First-principles data

r²SCAN predicts that Li3NbO4 (Pmn21) (remark: doubtful) has a hole conductivity effective mass (directional harmonic mean) of 3.385 m0. GGA-PBEsol predicts that tetragonal AlCd2AgS4 (I-42m, no. 121) (remark: doubtful) has a hole conductivity effective mass (directional harmonic mean) of 0.635 m0.